Calculated properties

We ran r²SCAN+rVV10 on tetragonal (P42/nmc) HfO2 doped with 12.5 at.% Ti (cation basis) (clamped to the polar phase's (111) plane at 0% biaxial strain, in its own lowest orientation, one quasi-random Hf28Ti4O64 cell) (remark: the tetragonal cell is distorted, and is tetragonal only on average) and found that its mean Born dynamical charge of Ti is 5.18 e, its mean Born dynamical charge of Hf is 5.26 e and its mean Born dynamical charge of O is -2.63 e.

We ran r²SCAN+rVV10 on tetragonal (P42/nmc) ZrO2 with Ti on 9.38% of the cation sites (stress-free, one quasi-random Zr29Ti3O64 cell) (remark: the cell is held, and may deform if free) and found that its mean Born dynamical charge of Ti is 5.13 e, its mean Born dynamical charge of Zr is 5.47 e and its mean Born dynamical charge of O is -2.72 e.